Calculated properties

Task: estimate the PET-OMat-S (machine-learned potential) result for Ir substituting for Co in MoCoGa (F-43m) (1 in 8).
Answer: substitution energy E_sub -0.06 eV

Task: estimate the optB88-vdW result for the Hf-Pd-Bi compound HfPd9Bi2 (P4/mmm).
Answer: average DOS within approximately ±0.4 eV of the Fermi level 0.508 states/eV per atom

Q: What does GGA-PBEsol give for the Mg-Zr compound Mg3Zr2 (R-3m)?
A: The average DOS within approximately ±0.2 eV of the Fermi level is 0.750 states/eV per atom.

Task: estimate the GGA-PBEsol result for the gold oxide AuO (C2/c) (remark: doubtful: it relaxed to a cell whose proportions differ from the given one's by over 8%).
Answer: calculated bandgap 0.00 eV

Task: estimate the GGA-PBEsol result for Sr4Ag2Cu2Bi3As (Imm2).
Answer: cell volume per atom 26.9 Å³ per atom

Task: estimate the GGA-PBEsol result for Fe on the Mo site in vanadium molybdenum oxide VMoO5 (P4/n) (on 1 of 4 sublattice sites).
Answer: average DOS within approximately ±0.4 eV of the Fermi level 0.121 states/eV per atom, spin polarization P close to the Fermi level -55.16 %, total magnetization of the cell 4 Bohr magnetons and maximum site-projected spin moment 3.301 Bohr magnetons

Task: estimate the optB88-vdW result for a neutral vacancy on the Ta sublattice in tantalum aluminum germanide Ta4AlGe (I422) (supercell of 24 atoms).
Answer: average DOS within approximately ±0.4 eV of the Fermi level 0.590 states/eV per atom

Q: What does r²SCAN give for a neutral vacancy on the O sublattice (site 1 of 4) in strontium aluminum hafnium oxide Sr3Al2Hf3O12 (R3) (supercell of 40 atoms)?
A: The calculated max. energy gap near E_F is 2.214 eV and the calculated HOMO-LUMO gap is 2.098 eV.

Q: What does MEAM (force field) give for the Fe-Co compound Fe4Co3 (R-3m)?
A: The lowest optical phonon frequency at Γ (imaginary shown as negative) is 148.3 1/cm.

Q: What does r2SCAN+rVV10 give for W on the Cr site in hafnium titanium chromium nitride Hf2TiCrN4 (I-4m2) (on 1 of 4 sublattice sites) (remark: doubtful: it includes the strain energy of another functional's geometry)?
A: The substitution energy E_sub is 1.57 eV.

Task: estimate the HSE result for a neutral Mo-on-vanadium antisite in vanadium molybdenum germanide VMo4Ge3 (C2/c) (supercell of 32 atoms).
Answer: average DOS within approximately ±0.4 eV of the Fermi level 0.434 states/eV per atom

Task: estimate the HISS result for the (10-10) surface plane of Ti-Rh-Cu compound Ti2Rh3Cu (P-3m1) (slab thickness = 11.1 Å).
Answer: E_vac − E_F 3.99 eV

Task: estimate the r²SCAN result for FrNa2SbS4 (I-42m).
Answer: a-axis length 7.378 Å and lattice constant c 9.076 Å

Task: estimate the r²SCAN result for the (010) surface plane of scandium arsenide Sc3As2 (Pnma) (slab thickness = 7.7 Å).
Answer: surface energy per unit area 1.50 J/m²

Task: estimate the HSE result for the CdZn3Se2Te2(11-20) surface (P3m1) (slab thickness = 8.4 Å).
Answer: E_vac − E_CBM 3.46 eV

Task: estimate the TM result for the (0001) surface plane of Ir-Co-Al compound IrCo2Al4 (R-3m) (slab thickness = 12.9 Å).
Answer: average DOS within approximately ±0.2 eV of the Fermi level 0.621 states/eV per atom

Q: What does r2SCAN+SOC give for the (110) surface of WPd3Cu2 (P4/mmm) (5.9 Å film)?
A: The average DOS within approximately ±0.2 eV of the Fermi level is 0.549 states/eV per atom.

Q: What does GGA-PBEsol give for the (100) surface plane of Ta-W-Mo compound Ta3W2Mo (P2/m) (slab thickness = 8.4 Å)?
A: The E_vac − E_F is 3.97 eV.

Task: estimate the GGA-PBEsol result for Si on the Ge site in cobalt aluminum germanide Co2AlGe (P4/mmm) (on 1 of 8 sublattice sites).
Answer: average DOS within approximately ±0.4 eV of the Fermi level 0.565 states/eV per atom

Q: What does r2SCAN+D3(BJ) give for a freestanding sheet of niobium telluride Nb2Te (P4/nmm) (1-layer)?
A: The avg. NN distance r_NN is 2.866 Å, the height difference Δz between the highest and lowest atoms is 7.567 Å and the a-axis length is 3.472 Å.

Q: What does GGA-PBEsol give for the (100) surface plane of barium lanthanum silicide BaLaSi2 (Cmcm) (slab thickness = 11.4 Å)?
A: The surface energy per unit area is 1.02 J/m².

Q: What does EV93 give for the niobium tungsten carbide Nb2W5C7 (P-6m2)?
A: The average DOS within approximately ±0.4 eV of the Fermi level is 0.353 states/eV per atom.

Task: estimate the DFT-LDA result for the (100) surface plane of V-Mo compound V3Mo8 (C2/m) (slab thickness = 14.1 Å).
Answer: E_vac − E_F 4.59 eV

Q: What does HISS give for Ga on the Zn site in Cu-Zn-Al compound Cu2ZnAl2 (P2/c) (on 1 of 6 sublattice sites)?
A: The average DOS within approximately ±0.4 eV of the Fermi level is 0.176 states/eV per atom.

Task: estimate the HSE result for the (11-20) surface plane of Y-Pt-Zn-Al compound Y4PtZn2Al (R-3m) (slab thickness = 5.0 Å).
Answer: average DOS within approximately ±0.2 eV of the Fermi level 0.848 states/eV per atom

Q: What does HSE give for a neutral Ga-on-Sn antisite in silver gallium tin selenide Ag2GaSnSe4 (I-4) (supercell of 40 atoms)?
A: The average DOS within approximately ±0.4 eV of the Fermi level is 0.246 states/eV per atom.

Task: estimate the mTASK result for the (001) surface of SrYCuSe3 (P21/m) (8.7 Å film).
Answer: E_vac − E_CBM 1.89 eV

Task: estimate the PET-OMat-S (machine-learned potential) result for K on the Ce site in Ce-Ni-Al compound CeNi2Al3 (P6/mmm) (on 1 of 6 sublattice sites).
Answer: substitution energy E_sub 3.48 eV

Task: estimate the HSE result for Zr4SnC2Se (P-6m2) (remark: doubtful: it includes the strain energy of another functional's geometry).
Answer: enthalpy of formation -1.16 eV per atom

Q: What does r²SCAN give for the lithium thallium titanium chloride LiTl2TiCl6 (R-3) (remark: doubtful: the run may have ended in a false, metastable or unconverged electronic or spin state)?
A: The average DOS within approximately ±0.4 eV of the Fermi level is 0.289 states/eV per atom, the spin polarization P close to the Fermi level is 99.95 % and the maximum site-projected spin moment is 0.880 Bohr magnetons.

Q: What does HSE12 give for the ordered Sn0.8Ge0.2Te(100) surface (I4) (slab thickness = 14.7 Å)?
A: The calculated bandgap is 0.98 eV.

Task: estimate the HSE03 result for a (11-20)-cut slab of strontium bismuth iodide Sr2BiI (~10 Å thick, indexed on the ordered crystal's axes).
Answer: calculated bandgap 1.13 eV